Simulation summary

Formula & Space group & System & Functional & Remark & E$_{form}$ [eV atom⁻¹] \\
\hline
Ti3MnFe2 & P4/mmm & - & optB88-vdW & doubtful: it includes the strain energy of another functional's geometry & -0.41 \\
spinel CoNi$_{2}$O$_{4}$ & Fd$\bar{3}$m & - & r²SCAN & - & -1.17 \\
HfFeIr6 & Fm-3m & - & r²SCAN & not the ground state & -0.41 \\
C10H8N2S2 & P21/c & - & MS0 & doubtful: it includes the strain energy of another functional's geometry & -0.06 \\
monoclinic Si$_{3}$Se$_{4}$ & C2/m & - & r²SCAN & - & -0.03 \\
monoclinic Ge$_{6}$SSe$_{2}$Te$_{3}$ & C2/m & - & GGA-PBEsol & - & -0.15 \\
rhombohedral KScIn$_{2}$Br$_{6}$ & R3 & R3 order with 80% unlike pairs & GGA-PBEsol & - & -1.40 \\
tetragonal ordered TiIn$_{0.5}$Ga$_{0.5}$ & P4/mmm & - & HSE & doubtful: it includes the strain energy of another functional's geometry & -0.39 \\
orthorhombic Li$_{2}$PdS$_{2}$ & Cmc2$_{1}$ & - & vdW-DF-C09 & - & -1.10 \\
orthorhombic Hf$_{3}$In$_{5}$ & Pmmm & - & HSE & doubtful: it includes the strain energy of another functional's geometry & -0.21 \\
cubic Hf$_{4}$Rh$_{4}$Sb$_{3}$As & P$\bar{4}$3m & - & r²SCAN & - & -1.06 \\
tetragonal ordered PtIn$_{0.2}$Al$_{0.8}$ & P4/mmm & - & GGA-PBEsol & - & -0.85 \\